Simulation summary

r2SCAN with HSE06 band edges run on Si(001) covered by ScSi, with interfacial Se (remark: this method failed its lab check) finished: barrier height Φ_Bn = 0.28 eV, barrier height Φ_Bp = 0.84 eV
r2SCAN+rVV10 with HSE06 band edges run on PtSi(100) (Pnma) on a MoO3(100) (Pnma) substrate (remark: this method failed a lab check: a barrier's change between two metals on one substrate) finished: barrier height Φ_Bn = 0.24 eV, barrier height Φ_Bp = 2.96 eV
r2SCAN with HSE06 band edges run on Pt2Si on Si(001), with segregated P (remark: this method failed its lab check) finished: barrier height Φ_Bn = 0.40 eV, barrier height Φ_Bp = 0.72 eV
r2SCAN+rVV10 run on BaZrO3(100) (Pm-3m)/WN(10-10) (P-6m2) interface (remark: it rests on a soft mode; an idealized interface; this method failed its lab check) finished: ion-relaxed inverse interfacial capacitance C_i⁻¹ = 0.4 m²/F, interface contribution to EOT (relaxed ions) = 0.2 Å
r2SCAN+rVV10 run on La2O3(0001) (P-3m1)/WSi2(110) (I4/mmm) interface (remark: this method missed its lab check) finished: static ε_zz of the film (z along the normal) = 25.3
r2SCAN+rVV10 run on Pnma LaLuO3(111) on Fm-3m Cu(110) (remark: an idealized interface; this method failed its lab check) finished: reciprocal of the frozen-ion interface capacitance per unit area = 0.8 m²/F, EOT increase with ions held fixed = 0.3 Å
r2SCAN with HSE06 band edges run on crystalline VN/a-HfO2, with 4.5 O/nm² at the interface (remark: a learned potential made the glass; doubtful) finished: barrier height Φ_Bp = 2.695 eV
r2SCAN+rVV10 run on Zr2InN(0001) (P63/mmc)/Ni2Si(001) (Pnma) interface finished: ideal work of separation = 4.74 J/m^2, shortest distance across the interface = 2.47 Å, Φ(film) − Φ(substrate) = -0.09 eV